Calculated properties

According to r²SCAN, Cr on Ni's site in NiAl (space group Pm-3m) has a partial charge on chromium from Bader analysis of -0.33 e, a μ(Cr) of 2.95 Bohr magnetons, a relaxation volume of 5.5 Å^3, a d_min(Cr-Al) of 2.56 Å and a d_min(Cr-Ni) of 2.81 Å.